Calculated properties

| Compound | Symmetry | Method | Plasma frequency [eV] | Root-mean-square Fermi velocity [×10⁵ m/s] | ρ_0λ product [×10⁻¹⁶ Ω m²] | ħω_p,min [eV] | Largest principal plasma frequency [eV] | Resistivity–mean free path product along the best axis [×10⁻¹⁶ Ω m²] |
|---|---|---|---|---|---|---|---|---|
| Y6ZnGa2 | Immm, orthorhombic | r2SCAN | 1.42 | 1.90 | 49.2 | 1.29 | 1.65 | 37.2 |